compound & method & remark & activation energy E$_a$ (reference: reactants adsorbed separately) [eV] \\
\hline
the reaction CHC* + O* → C2* + OH* on Ru(10-15) & r²SCAN+rVV10//rev-vdW-DF2 & the same calculation in rev-vdW-DF2 missed its lab check; a lower path, on which other bonds change too, may exist & 2.18 \\
the reaction CH3C(O)CC(CH3)O* + O* → CH3C(O)CC(CH2)O* + OH* on Mo(110) & RPBE//rev-vdW-DF2 & - & 1.62 \\